DFT results

When the Ti-Ta-Mo compound TiTa2Mo3 (space group P4/mmm, no. 123) is calculated with v2-sregTM, the density of states N(E) averaged over approximately EF ± 0.2 eV is 1.146 states/eV per atom. When the (110) surface of Y2IrIn (space group P4/mmm) (9.7 Å film) is calculated with HSE06 hybrid DFT, the density of states N(E) averaged over approximately EF ± 0.2 eV is 0.544 states/eV per atom. When a (111)-oriented film of lanthanum indium nitride (La6In2N) (thickness: approx. 12 Å, indexing: ordered cell, substitution: Fe for outermost In) is calculated with vdW-DF, the density of states N(E) averaged over approximately EF ± 0.2 eV is 1.625 states/eV per atom, the spin polarisation near the Fermi level is -20.24 % and the maximum site-projected spin moment is 2.704 Bohr magnetons. When the Sr-Y-In compound SrY4In5 (space group P4/mmm, no. 123) is calculated with HISS, the density of states N(E) averaged over approximately EF ± 0.2 eV is 0.439 states/eV per atom. When scandium cobalt zinc germanide (ScCo2ZnGe2) (space group P-3m1, no. 164) is calculated with HSE06 hybrid DFT, the density of states N(E) averaged over approximately EF ± 0.2 eV is 0.377 states/eV per atom. When a (10-10) film of HfNbCSn (about 8 Å thick) is calculated with HISS, the density of states N(E) averaged over approximately EF ± 0.2 eV is 0.477 states/eV per atom. We ran DFT (PBEsol) on the (001) surface of In4GaTe5 (space group Immm) (10.8 Å film) and found that its density of states N(E) averaged over approximately EF ± 0.2 eV is 0.424 states/eV per atom. When PdIn (space group C2/m) is calculated with HSE06 hybrid DFT, the density of states N(E) averaged over approximately EF ± 0.2 eV is 0.302 states/eV per atom. When the (10-10) surface of La-Ir compound La2Ir (space group P-3m1, no. 164) (10.9 Å thick film) is calculated with rev-vdW-DF2, the density of states N(E) averaged over approximately EF ± 0.2 eV is 1.027 states/eV per atom. When the (100) surface of vanadium cobalt nickel silicide (VCo2NiSi5) (space group Imm2, no. 44) (3.7 Å thick film) is calculated with DFT (PBEsol), the density of states N(E) averaged over approximately EF ± 0.2 eV is 0.494 states/eV per atom. We ran r2SCAN+rVV10 on a free-standing 2D crystal of CoSeBr (space group Pmmn, no. 59) (layer number N = 1) and found that its density of states N(E) averaged over approximately EF ± 0.2 eV is 0.223 states/eV per atom and its maximum site-projected spin moment is 0.199 Bohr magnetons. We ran DFT (PBEsol) on the (100) surface of Ca-Mg-Cu compound CaMg2Cu4 (space group I4/mmm, no. 139) (16.4 Å thick film) and found that its density of states N(E) averaged over approximately EF ± 0.2 eV is 0.387 states/eV per atom. When the (11-20) surface of calcium nickel oxide (CaNiO3) (space group R-3c, no. 167) (10.6 Å thick film) is calculated with DFT (PBEsol), the density of states N(E) averaged over approximately EF ± 0.2 eV is 0.631 states/eV per atom. When the (110) surface of Ir4Rh5Ni (space group P4/mmm) (7.6 Å film) is calculated with r2SCAN meta-GGA, the density of states N(E) averaged over approximately EF ± 0.2 eV is 1.460 states/eV per atom, the spin polarisation near the Fermi level is -2.35 % and the maximum site-projected spin moment is 0.934 Bohr magnetons. When the (001) surface of Sc-Hf-Ag compound ScHfAg (space group Pnma, no. 62) (6.0 Å thick film) is calculated with DFT (PBEsol), the density of states N(E) averaged over approximately EF ± 0.2 eV is 2.075 states/eV per atom. We ran r2SCAN+rVV10 on the (110) surface of Fe-Co-Al compound Fe4CoAl (space group P4/mmm, no. 123) (7.9 Å thick film) and found that its density of states N(E) averaged over approximately EF ± 0.2 eV is 0.583 states/eV per atom, its spin polarisation near the Fermi level is -47.37 % and its maximum site-projected spin moment is 2.996 Bohr magnetons. We ran r2SCAN meta-GGA on the (100) surface of lanthanum cobalt iridium germanide (LaCoIrGe2) (space group I-4m2, no. 119) (6.1 Å thick film) and found that its density of states N(E) averaged over approximately EF ± 0.2 eV is 0.550 states/eV per atom. We ran WC on the (110) surface of V-Ru compound V8Ru (space group I4/mmm, no. 139) (12.6 Å thick film) and found that its density of states N(E) averaged over approximately EF ± 0.2 eV is 1.284 states/eV per atom. When Heusler TiCu2Al is calculated with DFT (PBEsol), the density of states N(E) averaged over approximately EF ± 0.2 eV is 0.417 states/eV per atom and the average band velocity magnitude at EF is 5.055 10⁵ m/s. We ran DFT (PBEsol) on a (111)-oriented film of francium tungsten bromide (Fr2WBr6) (thickness: approx. 12 Å, indexing: ordered cell, substitution: Cl for outermost Br) and found that its density of states N(E) averaged over approximately EF ± 0.2 eV is 1.435 states/eV per atom. When the (10-10) surface of titanium nickel silicide (TiNiSi) (space group P-62m, no. 189) (10.5 Å thick film) is calculated with r2SCAN meta-GGA, the density of states N(E) averaged over approximately EF ± 0.2 eV is 0.707 states/eV per atom. We ran DFT (PBEsol) on the (100) surface of hafnium iridium silicide (Hf2IrSi2) (space group Immm, no. 71) (7.5 Å thick film) and found that its density of states N(E) averaged over approximately EF ± 0.2 eV is 0.715 states/eV per atom. We ran r2SCAN+D3(BJ)-ATM on the (110) surface of Rh-Cu compound Rh3Cu7 (space group C2/m, no. 12) (7.0 Å thick film) and found that its density of states N(E) averaged over approximately EF ± 0.2 eV is 0.975 states/eV per atom. When the (10-10) surface of Ba-Au compound BaAu5 (space group P6/mmm, no. 191) (4.0 Å thick film) is calculated with r2SCAN meta-GGA (remark: doubtful), the density of states N(E) averaged over approximately EF ± 0.2 eV is 0.354 states/eV per atom. When the (11-20) surface of zirconium niobium nitride (ZrNb3N4) (space group P-6m2, no. 187) (7.5 Å thick film) is calculated with r2SCAN meta-GGA, the density of states N(E) averaged over approximately EF ± 0.2 eV is 0.588 states/eV per atom. When the (101) L10 VIr surface (space group P4/mmm, no. 123) (17.4 Å thick film) is calculated with r2SCAN meta-GGA, the density of states N(E) averaged over approximately EF ± 0.2 eV is 0.663 states/eV per atom. We ran r2SCAN+rVV10 on the (101) surface of Cr-Rh compound Cr8Rh (space group I4/mmm, no. 139) (5.4 Å thick film) and found that its density of states N(E) averaged over approximately EF ± 0.2 eV is 0.980 states/eV per atom. We ran HSE06 hybrid DFT on the Ca-Mg-La compound Ca3Mg4La (space group P4/mmm, no. 123) and found that its density of states N(E) averaged over approximately EF ± 0.2 eV is 0.840 states/eV per atom. We ran r2SCAN meta-GGA on the (100) surface of Co-Pt compound Co2Pt (space group Pnma, no. 62) (10.3 Å thick film) and found that its density of states N(E) averaged over approximately EF ± 0.2 eV is 0.741 states/eV per atom, its spin polarisation near the Fermi level is -65.28 % and its maximum site-projected spin moment is 2.189 Bohr magnetons. When the (001) B20 PdGa surface (12.2 Å thick film) is calculated with r2SCAN+D3(BJ)-ATM, the density of states N(E) averaged over approximately EF ± 0.2 eV is 0.268 states/eV per atom. When a (001)-oriented film of Ti-Ni-Al compound TiNiAl2 (thickness: approx. 12 Å, indexing: ordered cell, substitution: Ag for outermost Al) is calculated with HSE06 hybrid DFT, the density of states N(E) averaged over approximately EF ± 0.2 eV is 0.322 states/eV per atom. We ran DFT (PBEsol) on the Mg-Pd-Zn compound Mg2Pd3Zn (space group P4/mmm, no. 123) and found that its density of states N(E) averaged over approximately EF ± 0.2 eV is 0.262 states/eV per atom.